Calculations on the germanium (111) surface, fully hydrogen-terminated with one H per top Ge atom, after adsorbing 2.4 HCl per nm² (A = 1.25 nm² per surface cell) with RPBE//r2SCAN+rVV10 (remark: a rebuilt layer, which a real surface needn't reach; r2SCAN+rVV10 missed its lab check on level shifts) yield a ΔE_vac vs. the unmodified surface (referenced to the potential deep in the slab) of 0.71 eV.
With RPBE//r2SCAN+rVV10, we obtain for Br/Si(111), coverage 10.4 Br nm⁻², adsorbed on the clean 2×2 adatom/rest-atom reconstruction (A = 1.53 nm² per surface cell) (remark: a rebuilt layer, which a real surface needn't reach; r2SCAN+rVV10 missed its lab check on level shifts) a ΔE_vac vs. the unmodified surface (referenced to the potential deep in the slab) of 0.71 eV.